DFT results

When SnNi7 (P-6m2, #187) is calculated with GAM (remark: doubtful), the volume is 12.1 Å³ per atom.
When PtNi4Co2Mn (Fmm2, #42) is calculated with DFT (r2SCAN), the volume is 11.7 Å³ per atom.